DFT results

| Compound | System | Functional | Remark | Core-level Si 2p3/2 binding energy (from the vacuum level of the adsorbate-free surface, calibrated to one measured line) [eV] | Core-level Si 2p3/2 binding-energy shift (relative to the substrate's own line) [eV] |
|---|---|---|---|---|---|
| Si(100)-(2×1), with one OH and one H on each dimer, and every OH on the same side of the row | surface Si atom (bonded to 3 Si, and to Cl of the adsorbate; 1.6 Å below the adsorbate-free surface's top heavy atom) beside reacted SiHCl3 (split into Cl2H2OSi (with OH from the slab, with no bond to the surface) and Cl (on Si)), coverage 0.85 per nm² | PBEsol ΔSCF on r2SCAN+rVV10 geometries | its lab check passed, but had no case like this; other products may be lower | 104.66 | 0.95 |